Computed values

When Br⁻ formation via the gas-phase ion-pair process PBr + e → Br⁻ + P⁺ + e is calculated with PBE0-D3(BJ)//ωB97X-D3(BJ) (remark: not checked against measurements), the thermochemical threshold energy at 0 K is 10.16 eV.
When a near-interface Si dangling bond with one Ge and two Si back-bonds under HfO₂/SiO₂ on Si-strained Si₀.₅Ge₀.₅(001) (0.6 Å into the Si0.5Ge0.5 from interface 4, the lower (001) face of Si0.5Ge0.5 against SiO2, total charge 0, reaction: Si• + H2 → Si-H + H) is calculated with r²SCAN + harmonic transition-state theory (remark: one path at one site in one model; the released atom ends up bonded, not free; only H's modes are counted; no tunnelling; the same calculation in HSE06 missed its lab check), the kinetic isotope effect on the forward rate, hydrogen over deuterium (at 125 °C) is 4.8 and the kinetic isotope effect on the forward rate, hydrogen over deuterium (at 400 °C) is 2.8.
When the gas-phase dissociative ionization e⁻ + AsI → As + I⁺ + 2 e⁻ is calculated with B2GP-PLYP-D3(BJ)//ωB97X-D3(BJ) (remark: not checked against measurements), the thermochemical threshold energy at 0 K is 12.33 eV.
When an O atom (bonded to 1 In and 2 Ga; 3.79 Å from the defect) at an O vacancy (charge 0; the missing O was bonded to 3 In and 1 Ga; nearest metals Ga at 1.8 Å, In at 2.0 Å, In at 2.3 Å, In at 2.6 Å and Ga at 3.6 Å) in amorphous form of InGaZnO₄ is calculated with HSE06 on r²SCAN geometries (remark: such values missed their lab check; a learned potential made the glass; it may ionize in a larger cell), the quadrupole coupling C_Q of ¹⁷O is 5.68 MHz.
When MoCl5 adsorbed on a full inhibitor layer of 1,3-dimethylimidazol-2-ylidene (bound by IMe + H* → C5H9N2*; 0.7 per nm²) on amorphous SiO₂ surface with an OH density of 4.1 nm⁻² (surface cell area 1.45 nm²) is calculated with r²SCAN+rVV10 (remark: not checked against measurements; includes a rearrangement of the surface; one patch of a glass that a learned potential made; the slab has a lower form), the molecular adsorption energy (negative if bound) is -2.20 eV.
When the pre-reaction complex for the gas-phase abstraction reaction Ga(CH₃)₃ + H → Ga(CH₂)(CH₃)₂ + H₂ (in the doublet electronic state) is calculated with r²SCAN-D4//ωB97X-D3(BJ) (remark: not checked against measurements), the enthalpy at 298 K relative to the separated reactants is -56.3 kJ/mol.
When the gas-phase reaction HfI4 + cyclo[OSiH2OSiH2OSiH2] → Hf(OSiH2OSiH2OSiH2I)I3 (second reactant: a molecular model of a siloxane ring of three Si; surface modeled: silica) is calculated with PBE0-D3(BJ)//ωB97X-D3(BJ) (remark: not checked against measurements), the activation enthalpy at 298 K (from separated reactants, singlet path) is 48.4 kJ/mol.
When O in an interstitial position paired with N at a substitutional site in diamond cubic silicon (charge 0, spin 1/2, about C1 symmetry, nucleus: Si with 4 Si at 2.35 to 2.36 Å, 5.84 Å from the atom with the most spin) is calculated with PBEsol on HSE06 geometries (remark: the isotropic part lacks core polarization), the isotropic ²⁹Si hyperfine coupling a is -20.1 MHz and the axial ²⁹Si hyperfine coupling b (A∥ = a + 2b) is -2.01 MHz.
We ran PBEsol + dilute-defect thermodynamics on a Cu vacancy in CuAl (C2/m) (4-fold Wyckoff position on a mirror plane (site symmetry m), lowest form of this kind found, cell angle β of 125°) (remark: the same calculation in r2SCAN missed its lab check on diffusion in compounds) and found that its effective (Arrhenius) formation energy at 300 °C (stoichiometric crystal) is 0.38 eV, its effective (Arrhenius) formation energy at 300 °C (0.2 at.% excess Al) is 0.09 eV and its effective (Arrhenius) formation energy at 300 °C (0.2 at.% excess Cu) is 0.58 eV.
When the gas-phase reaction Si2H6 + H2O → SiH2(SiH3)(OH) + H2 is calculated with ωB97M(2)//PBE0-D3(BJ) (remark: not checked against measurements; the barrier from the reactants' complex may be much higher), the activation enthalpy at 298 K (one step, from separated reactants) is 157.2 kJ/mol.
When a C atom (bonded to 3 H and C) of intact adsorbed BuNH2 on hydroxyl-covered monoclinic HfO₂(1̄11) with OH densities of 2.3 nm⁻² (terminal) and 2.3 nm⁻² (bridging) (adsorbate coverage of 0.76 per nm²) is calculated with r²SCAN+rVV10, the shortest bond length C-H is 1.09 Å, the longest bond length C-H is 1.10 Å, the bond length C-C is 1.52 Å and the height above the adsorbate-free surface's top heavy atom is 2.4 Å.
We ran scalar-relativistic ωB97M-V on an isolated neutral Cr–Sn atom pair (lowest-lying state found, unrestricted orbitals) (remark: unlike r2SCAN's) and found that its net number of unpaired spins (1.4 Å apart) is 2.
When gaseous SiCl2(CO)⁻ (doublet, anion of: carbonyldichlorosilicon) is calculated with ωB97X-D3(BJ), the Hirshfeld charge on the Si atom is -0.04 e, the Hirshfeld charge on each Cl atom is -0.30 e, the Hirshfeld charge on the carbonyl ligand is -0.36 e, the Hirshfeld spin population on the Si atom is 0.26, the Hirshfeld spin population on each Cl atom is 0.02 and the Hirshfeld spin population on the carbonyl ligand is 0.70.
We ran r²SCAN+rVV10 on SiH₂Cl₂ adsorbed on OH-terminated 4H-SiC(0001), with one OH on each top Si atom (intact molecule, surface coverage 1.02 nm^-2) (remark: an idealized termination) and found that its deformation energy of the surface is 0.01 eV, its deformation energy of the adsorbate is 0.00 eV, its interaction energy of the deformed adsorbate and surface is -0.34 eV, its nonlocal dispersion term of the adsorption energy is -0.23 eV, its zero-point energy change on adsorption is 0.01 eV and its highest harmonic wavenumber of the adsorbate is 2291 cm-1.
We ran r²SCAN+rVV10 on wurtzite AlN with Be on 16.7% of the cation sites and Si on 16.7% of the cation sites (stress-free, one quasi-random Al32Be8Si8N48 cell) and found that its density is 3.255 g/cm³, its effective polar phonon frequency (perpendicular to c) is 646 cm-1 and its effective polar phonon frequency (along c) is 615 cm-1.
When a substitutional Cl impurity at the Au site in purple plague (Fm3̄m) is calculated with RPBE + defect scattering theory (remark: not checked against measurements; spin-orbit coupling would change it), the residual resistivity in the dilute limit is 15.3 μΩ cm per at.%.
We ran HSE on an O vacancy paired with a substitutional B impurity at the Si site in sinoite (disilicon dinitride oxide) (charge 0, spin 1/2, about C1 symmetry, nucleus: N with 3 Si at 1.72 to 1.73 Å, 1.73 Å from the atom with the most spin) and found that its isotropic ¹⁴N hyperfine coupling a is 22.5 MHz, its axial ¹⁴N hyperfine coupling b (A∥ = a + 2b) is 3.47 MHz, its quadrupole coupling eQVzz/h of ¹⁴N is -2.13 MHz, its field-gradient asymmetry η is 0.13, its net spin on the atom (in its Voronoi cell) is 0.069 electrons and its net s spin on the atom (in its PAW sphere) is 0.008 electrons.
When a substitutional C impurity at the O site in alpha-beryllium oxide is calculated with r²SCAN (remark: this charge state isn't settled), the distance from the C atom to its nearest neighbour, Be (charge +1) is 1.89 Å, the displacement of the C atom from the lattice site (charge +1) is 0.02 Å, the distance from the C atom to its nearest neighbour, Be (charge -1) is 1.67 Å, the displacement of the C atom from the lattice site (charge -1) is 0.11 Å, the distance from the C atom to its nearest neighbour, Be (charge -2) is 1.64 Å and the displacement of the C atom from the lattice site (charge -2) is 0.12 Å.
When the reaction Ti(N(CH3)2)2* + H* → Ti(N(CH3)2)* + HN(CH3)2* on Al-terminated Al3Ti(110) is calculated with optB88-vdW//rev-vdW-DF2 (remark: this method puts whole depositions too far uphill; the program warned about an electronic state), the reaction energy (each species adsorbed separately) is 0.80 eV.
When the band of the rock of NH2 bonded to Si (mixed with the rock of CH2 bonded to C and N; rock of CH3 bonded to C; the 3rd highest in wavenumber of 3 such; one mode per cell) at the reacting site after the step N-H* + Hf(NEtMe)4 → N-Hf(NEtMe)3* + HNEtMe on NH₂/NH-terminated β-Si₃N₄(0001) (6.0 NH₂ nm⁻², 6.0 NH nm⁻²) (1.5 nm² surface cell) is calculated with r²SCAN+rVV10 (remark: not checked against measurements; the product may have lower forms), the infrared intensity (per cell, field normal to the surface) is 8.4 km/mol.
We ran r²SCAN+rVV10 on one Mo atom on free-standing monolayer 1H-MoS2 with O in place of one S of the upper face (where it lands from above) (remark: this method missed its lab check) and found that its height above the sheet's mid-plane is 2.29 Å.
We ran GGA-PBEsol on randomly placed P atoms on Co sites in Co (P63/mmc) (6.2 per 100 lattice sites, begun with parallel moments) and found that its density of states at the Fermi level is 0.89 states/(eV atom).
When the conversion of adsorbed AlH(CH₃)₂Cl and adsorbed NiCl into adsorbed Al(CH₃)₂Cl and adsorbed NiHCl on Al/Ni-terminated NiAl(110) is calculated with harmonic transition-state theory on RPBE//rev-vdW-DF2 (remark: only an estimate, as no saddle converged), the log10 of the forward rate constant in s⁻¹ (200 °C, per site at unit coverages) is 8.9, the log10 of the forward rate constant in s⁻¹ (300 °C, per site at unit coverages) is 9.5, the log10 of the forward rate constant in s⁻¹ (400 °C, per site at unit coverages) is 9.9 and the log10 of the backward rate constant in s⁻¹ (300 °C, per site at unit coverages) is 4.9.
We ran B2GP-PLYP-D3(BJ)//ωB97X-D3(BJ) on the loss of Cl⁻ from AlCl₃ on gas-phase electron attachment to leave neutral AlCl₂ (remark: not checked against measurements) and found that its thermochemical threshold energy at 0 K is 1.37 eV.